Simulation summary

Mn3Rh intermetallic (Pm-3m, No. 221), +2.25% equibiaxial strain in (001); MACE-MPA-0 (machine-learned potential); strain-induced change in total energy: 5.820 meV/atom; mean in-plane stress σ_∥ (positive = tensile): 2.877 GPa
barium strontium gold arsenide BaSrAuAs (F-43m, No. 216); LDA; theoretical smallest direct gap: 0.680 eV
MgPb2SnTeS3 (Pm); r²SCAN; mass per unit volume: 6.055 g/cm3; average distance from each atom to its closest neighbor: 2.716 Å; unit-cell parameter a: 7.393 Å; lattice parameter b: 4.104 Å; unit cell dimension c: 7.545 Å; angle β between the conventional lattice vectors a and c: 110.6 degrees
Cd2ZnSSe2 (Imm2, No. 44); MACE-MPA-0 (machine-learned potential); V/N: 26 A^3/atom
SrCaZrPbO6 (R3, No. 146); r²SCAN; K_0: 138 GPa
magnesium bismuth arsenide Mg2Bi3As (C2, No. 5); HSEsol+SOC; V/N: 29 A^3/atom
Mg5Li intermetallic (P-62m, No. 189); r²SCAN; resistivity ρ at 300 K: 6 μΩ·cm
Ni2In-type CaH2, P63/mmc starting geometry; PBEsol; K_0: 53 GPa
Zr3Ti6CN2 (C2/m), +0.8% biaxial strain in the (001) plane; r2SCAN+SOC; V/N: 16 A^3/atom
cobalt gallium germanide Co4Ga3Ge (P4/mmm, No. 123), uniaxial strain ∥ [110]: +1%, transverse dimensions constant; PBEsol+DMFT; max. long-lived d moment (PM state): 0.321 μB; largest instantaneous d-shell magnetic moment: 1.386 μB; quasiparticle mass enhancement factor m*/m_b: 1.589
InAlPAs (R3m, No. 160), biaxially strained by +3% in the (0001) plane, cell otherwise fixed; PBEsol+D3(BJ); strain-induced change in total energy: 22.30 meV/atom; mean in-plane stress σ_∥ (positive = tensile): 4.765 GPa
VCo5 intermetallic (Cmmm, No. 65); MACE-MPA-0 (machine-learned potential); V/N: 11 A^3/atom
RbSbF6 (Fm-3m, No. 225); HSE06; ΔE_f: -2.7 eV/atom
cesium rubidium sodium arsenide CsRb2Na3As2 (R-3m, No. 166); r2SCAN+SOC; ΔE_f: -0.5 eV/atom
HfSiS4 (I41/amd); BEEF-vdW; average electron effective mass: 0.35 m_e
KMg2Cd2Bi3 intermetallic (R-3m, No. 166); PBEsol; Voigt–Reuss–Hill shear modulus: 12.97 GPa; aggregate Young's modulus Y (VRH): 33.30 GPa; C11: 53.96 GPa; C12: 25.67 GPa; C13: 12.29 GPa; C33: 34.06 GPa
ScRhAu2 intermetallic (I4/mmm, No. 139); PBEsol; electronic DOS in a window of about ±0.2 eV centered on the Fermi energy: 0.373 states/eV per atom; average electron speed at the Fermi level: 3.639 10⁵ m/s; Voigt–Reuss–Hill shear modulus: 71.47 GPa; aggregate Young's modulus Y (VRH): 188.5 GPa; C11: 240.6 GPa; C12: 156.9 GPa
scandium niobium sulfide ScNbS4 (P2/c, No. 13); HSE06 (remark: without LO-TO splitting); highest phonon wavenumber at q = 0 (without LO–TO splitting): 432 cm⁻¹
magnesium vanadium oxide Mg2V2O7 (C2/m, No. 12); r2SCAN+D3(BJ); frequency of the lowest Γ-point optical mode (negative values denote imaginary frequencies): 78.64 cm⁻¹; mean electronic dielectric constant ε_∞: 4.083; directionally averaged long-wavelength refractive index: 2.021
TaNi5 intermetallic (F-43m, No. 216); EAM (force field); V/N: 12 A^3/atom
PbSn3Te3Se (Amm2); PET-OMAD-S (machine-learned potential); V/N: 30 A^3/atom
Hf2ZrS4Se2 (P3m1, No. 156); SevenNet-l3i5+D3(BJ) (machine-learned potential); Voigt–Reuss–Hill shear modulus: 25.77 GPa; aggregate Young's modulus Y (VRH): 64.40 GPa; C11: 119.9 GPa; C12: 32.84 GPa; C13: 16.27 GPa; C33: 51.99 GPa
beryllium mercury telluride Be3HgTe4 (P-43m, No. 215), biaxially strained by +3% in the (110) plane, cell otherwise fixed; r²SCAN; frequency of the lowest Γ-point optical mode (negative values denote imaginary frequencies): 51.85 cm⁻¹
Rh5Cu intermetallic (P4/mmm, No. 123), external pressure of 4 GPa; r²SCAN; unit-cell parameter a: 2.677 Å; unit cell dimension c: 11.05 Å; mass per unit volume: 12.12 g/cm3; average distance from each atom to its closest neighbor: 2.627 Å